First-principles data

Pd (#225) (+3.6% axial strain in the [110] direction) was studied in LDA (VWN), where its density of states within about 0.2 eV of the Fermi level equals 2.198 states/eV per atom, its mean Fermi velocity equals 2.972 10⁵ m/s, its Drude plasma energy (mean over directions) equals 7.374 eV and its resistivity times mean free path, ρλ (mean over directions) equals 4.070 10⁻¹⁶ Ω m². In experiments on unstrained Pd (Fm-3m), the plasma energy is 5.5 eV.
Within r²SCAN+SOC, C1 Hf1 N2 Ti3 (#44) is found to have a density of states within about 0.2 eV of the Fermi level of 0.645 states/eV per atom.
Within HSEsol, Ge2 Ru3 Ta1 (#123) is found to have a density of states within about 0.2 eV of the Fermi level of 0.371 states/eV per atom.
C1 Hf2 N1 (#141) was studied in LDA, where its density of states within about 0.2 eV of the Fermi level equals 0.212 states/eV per atom.